Simulation summary

At the ωB97M-V//ωB97X-D3(BJ) level, GaH3(CO)(g) dissociating to GaH3(g) and CO(g) (remark: not checked against measurements) shows a bond dissociation energy at 0 K of 0.27 eV. At the CCSD(T)//ωB97X-D3(BJ) level, the gas-phase dissociative electron attachment e⁻ + GaMeCl → GaMe + Cl⁻ (remark: not checked against measurements) shows a thermochemical threshold energy at 0 K of -0.67 eV. At the r2SCAN ΔSCF level, the Va_Ge–N_Ge pair in diamond-cubic germanium (at the measured lattice, charge -3, atom: Ge with 1 N at 1.95 Å and 3 Ge at 2.47 to 2.53 Å, 2.0 Å from the defect) (remark: such values missed their lab check; one k-point can split like atoms by about 0.3 eV; less sure, as charge may have moved towards the hole) shows a core-level Ge 2p binding-energy shift (relative to the perfect crystal) of 0.00 eV and a final-state (screening) part of the Ge 2p shift (relative to the perfect crystal) of 0.12 eV. At the PBE0-D3(BJ)//ωB97X-D3(BJ) level, the gas-phase dissociative ionization e⁻ + InCl(NMe3) → In(NMe3)⁺ + Cl + 2 e⁻ (remark: not checked against measurements) shows a thermochemical threshold energy at 0 K of 9.31 eV. At the transition-state theory on optB88-vdW//r2SCAN+rVV10 level, the reaction O-H* + MoCl5 → O-MoCl4* + HCl at a full inhibitor layer of CF3COOH (bound by CF3COOH + OH* → C2O2F3* + H2O; 3.4 per nm²), less one molecule per cell, on amorphous SiO2 with 4.1×10¹⁴ OH/cm² (in-plane cell area 1.45 nm², pressure of the gas 10 Pa) (remark: not checked against measurements; one patch of a glass that a learned potential made; the slab has a lower form; with estimated vibrations) shows a Arrhenius activation energy of the reaction from the adsorbed state (400 °C) of 0.95 eV, a log10 of the rate constant of the reaction from the adsorbed state in s⁻¹ (400 °C) of 4.7, a log10 of the reverse rate constant in s⁻¹ (400 °C) of 8.8 and a log10 of the reaction probability per collision (400 °C) of -6.2. At the HSE06 on r2SCAN geometries level, an O atom (bonded to 4 In; 3.17 Å from the defect) at interstitial H (charge -1; as a hydroxyl; nearest metals In at 2.3 Å, Zn at 2.4 Å, In at 2.6 Å, In at 2.7 Å and In at 3.4 Å) in a-InGaZnO (In:Ga:Zn = 4:1:1) (remark: such values missed their lab check; a learned potential made the glass; it may ionize in a larger cell; metals trap two of the electrons, and in HSE06 such forms are almost never as stable as charge +1; includes a lasting rearrangement of the glass) shows a quadrupole coupling C_Q of ¹⁷O of 2.19 MHz. According to r²SCAN, O interstitial in low-density amorphous InGaZnO4 (4.75 g/cm³) (charge 0, as a peroxide ion, with O bonded to Ga at 1.90 Å, In at 2.28 Å, and O bonded to Zn at 2.15 Å, In at 2.25 Å, In at 2.26 Å) (remark: a learned potential made the glass) has a O-O bond length of 1.505 Å, a highest harmonic wavenumber of the defect's atoms, with the host held of 866 cm-1 and a mean Bader charge of that O of -0.73 e. According to r²SCAN, the Fe_i–B_Si pair in silicon-I (charge-state-specific ground-state geometry) has a lowest principal value of the elastic dipole (positive if it expands the crystal) (charge 0) of -9.9 eV, a middle principal value of the elastic dipole (positive if it expands the crystal) (charge 0) of -7.5 eV and a highest principal value of the elastic dipole (positive if it expands the crystal) (charge 0) of -7.5 eV. At the ωB97M-V//ωB97X-D3(BJ) level, the gas-phase dissociation MoCp(OMe)2⁺ → MoCp(OMe)⁺ + OCH3 (remark: not checked against measurements) shows a dissociation energy at 0 K of 3.51 eV. According to rev-vdW-DF2, ruthenium(III) bromide in P6_3/mcm (remark: not checked against measurements; has imaginary modes; open d shells are described poorly without a U) has a formation energy (from solid Ru and Br₂ gas) of -0.5 eV/atom. At the ωB97M-V//ωB97X-D3(BJ) level, gaseous RuS3 (name: ruthenium trisulfide) shows a ground-state spin multiplicity of 1. At the r2SCAN+rVV10 level, a lone bismuth (Bi) atom on free-standing monolayer hexagonal BN with a single B vacancy whose 3 surrounding atoms are O-substituted (saddle-point geometry for through-sheet diffusion) shows a distance from the sheet's mid-plane of 0.12 Å, a Bader charge of Bi of 0.86 e, a Hirshfeld moment of Bi of 0.66 μB, a net spin moment of 1 μB, a shortest Bi-B distance of 2.21 Å and a shortest Bi-O distance of 2.24 Å. At the transition-state theory on HSE06-D3(BJ)//r2SCAN+rVV10 level, bis(acetylacetonato)dicarbonylruthenium adsorbed on Cu2O(100) with a bridging OH density of 5.6 nm⁻², as a model of the native oxide on Cu (in-plane cell area 1.43 nm², pressure of the gas 10 Pa) (remark: not checked against measurements) shows a log10 of the equilibrium fractional coverage by the intact molecule, ignoring reactions (250 °C) of -4.5. According to optB88-vdW//rev-vdW-DF2, CH2NH* → CH2* + NH* on Al/Co-terminated CoAl(110) (remark: not checked against measurements) has a reaction energy (each species adsorbed separately) of -0.12 eV. According to harmonic transition-state theory on optB88-vdW//rev-vdW-DF2, scission of NH2* into NH* and H* on γ-TiAl(110) terminated by Al (remark: the same calculation in rev-vdW-DF2 missed its lab check on barriers) has a log10 of the forward rate constant in s⁻¹ (200 °C) of 4.7, a log10 of the forward rate constant in s⁻¹ (300 °C) of 6.2, a log10 of the forward rate constant in s⁻¹ (400 °C) of 7.2 and a log10 of the backward rate constant in s⁻¹ (300 °C, per site at unit coverages) of -0.7. According to rev-vdW-DF2, CH3N adsorbate on Si-terminated RhSi(011) with the MnP structure (lattice axes b < a < c) has a net Bader charge on the adsorbate of -1.01 e, a work function change on adsorption (one adsorbate per 1.58 nm²) of -0.15 eV and a highest harmonic wavenumber of the adsorbate of 2963 cm-1. According to a collision-limit estimate on r2SCAN-D4//PBE0-D3(BJ), the gas-phase reaction Hf(OMe)3(OtBu) → Hf(OMe)2(OtBu) + OMe (remark: not checked against measurements) has a log10 of an upper bound on the high-pressure rate constant in s⁻¹ (200 °C) of -30.5, a log10 of an upper bound on the high-pressure rate constant in s⁻¹ (300 °C) of -21.6 and a log10 of an upper bound on the high-pressure rate constant in s⁻¹ (400 °C) of -15.3. According to RPBE ΔSCF on r2SCAN+rVV10 geometries, a C atom (bonded to H, 2 C and Mg, and to Ir of the surface) of intact adsorbed MgCp2 on Ir(111), with a quarter layer of O in fcc hollows (2×2) (coverage 0.98 per nm²) (remark: not checked against measurements; partly dissociated, with a bond stretched by over 18%) has a core-level C 1s binding-energy shift (relative to C bonded to H, 2 C and Mg in gaseous MgCp2, after adding the adsorbate-free surface's work function) of -0.41 eV. At the harmonic transition-state theory on RPBE//rev-vdW-DF2 level, H transfer from adsorbed NH3 to adsorbed acac, giving Hacac* + NH2*, on Ru(0001) (Hacac: acetylacetone (enol), acac: acetylacetonate) shows a log10 of the backward rate constant in s⁻¹ (300 °C, per site at unit coverages) of 7.3. According to PBEsol on r2SCAN+rVV10 geometries, perovskite BaTiO3 with 7 Hf for Ti in 8 formula units (one quasi-random cell, stress-free, space group Pm-3m, pseudocubic axes a ≤ b ≤ c) (remark: not checked against measurements) has a mean Born effective charge of Ti along a of 6.23 e, a mean Born effective charge of Ti along b of 6.23 e, a mean Born effective charge of Ti along c of 6.23 e, a mean Born effective charge of O along a of -2.93 e, a mean Born effective charge of O along b of -2.93 e and a mean Born effective charge of O along c of -2.93 e. At the ωB97M-V/SMD//B3LYP-D4 level, the aqueous cleavage of the Ga-O bond of Ga(OH)2(H2O)-OSn(OH)3 (a cluster model of an oxide of In, Ga, Zn or Sn, such as IGZO or ITO) by HF2⁻ (3 additional explicit water molecules, 1 M etchant, pathway in which the metal first binds the incoming group) (remark: this method missed its lab check; the metal has fewer neighbors than in many solids, so may react far more easily than its film; the metal may hold too few waters; ωB97M-V's barriers on metals are below measured ones; forms with a further bridge, which can be much lower, were left out) shows a Gibbs energy barrier at 25 °C (largest rise from the reactants or any minimum reached first) of 19.4 kJ/mol and a log10 of the Eyring rate per bond in s⁻¹ (25 °C, 1 mol/L of etchant) of 9.4. According to rev-vdW-DF2//r2SCAN+rVV10, the reaction Ru(dmbd)(CO)3 → Ru(dmbd)(CO)2* + CO (Ru(dmbd)(CO)3 = tricarbonyl(2,3-dimethylbutadiene)ruthenium) on monoclinic ZrO2(-111), hydroxylated (4.5 bridging OH per nm²) (1.33 nm² supercell) (remark: not checked against measurements) has a reaction energy (from the separated reactants to the adsorbed products) of 0.54 eV, a reaction energy (from the separated reactants to the separated products) of 0.63 eV and a desorption energy of the gaseous product of 0.09 eV. At the r2SCAN-D4//PBE0-D3(BJ) level, the gas-phase reaction MoO2I → MoO2 + I (remark: not checked against measurements) shows a reaction enthalpy at 298 K of 314.8 kJ/mol. At the RPBE//rev-vdW-DF2 level, the formation of SiBr3* and an adsorbed iodine atom from SiBr3I* on silicon-terminated C49-type TiSi2(021) (Miller indices for a < c < b) (remark: the reactant is unbound in this method, so this means little) shows an activation barrier from the adsorbed reactant of 0.07 eV.